DFT results

- cubic elemental silver (Fm-3m, no. 225): DFT (r2SCAN) bulk resistivity at room temperature 1.8 micro-ohm cm [experiment: resistivity 1.62 μΩ cm (300 K, conductivity)]
- rhombohedral AsB2Sb (R3m, no. 160), -0.75% uniaxial strain along [0001]: HSE06@PBE calculated energy band gap 1.28 eV